Computed values

Q: What does DFT-r2SCAN give for GdRuBeB3 in Cmmm, orthorhombic?
A: The maximum on-site magnetic moment is 6.96 μ_B, the volume magnetization μ0M is 1.22 T, the absolute spin polarisation at the Fermi level is 4 % and the FM stabilisation energy against the most favourable competing order is 0.0 meV per magnetic atom.

Q: What does r²SCAN+U give for Cs9Ni8O17 in Cm, monoclinic (remark: the magnetic order is undecided)?
A: The maximum on-site magnetic moment is 0.82 μ_B and the volume magnetization μ0M is 0.12 T.